r2SCAN gives NaLaAuP (F-43m) an enthalpy of formation of -0.91 eV/atom.